DFT results

| compound | space group | case | method | remark | V_O hopping barrier E_mig for the easiest percolating pathway at the HSE06 level [eV] |
|---|---|---|---|---|---|
| monoclinic Li4ZnTeO6 | C2/m | ion: O, by: vacancy, directions: 1 | HSE06 (on a learned potential's structures, which DFT didn't relax again where its forces were small, with any size correction from that potential's own relaxations, and in HSE06's lattice) | here with no correction for the supercell's size | 2.52 |
| orthorhombic praseodymium samarium tantalum oxide PrSm2TaO7 | Cmcm | ion: O, by: vacancy, directions: 1 | a search for hops corrected in HSE06 (with a learned potential, which alone relaxed some or all structures) | here with no correction for the supercell's size | 1.19 |